DFT results

Calculations on the reaction [CHO2]* + Mo(CO)6 → [CHO2]Mo(CO)5* + CO at a full inhibitor layer of HCOOH (bound by HCOOH + OH* → CHO2* + H2O; 4.1 per nm²), less one molecule per cell, on a-SiO2 with an OH site density of 4.1 sites/nm² (1.45 nm² supercell) with HSE06-D3(BJ)//r2SCAN+rVV10 (remark: not checked against measurements; one patch of a glass that a learned potential made; the slab has a lower form) yield an energy change of reaction from isolated reactants to adsorbed products of 0.07 eV and a reaction energy including product desorption, relative to the separated reactants of 0.25 eV.